CaMgO$_4$ (P2$_1$/c, No. 14), P$\bar{1}$ atomic arrangement with 67% mixed pairs
functional: MACE-MPA-0 (machine-learned potential)
total energy with respect to the P21/c-ordered phase: 0.001 meV per atom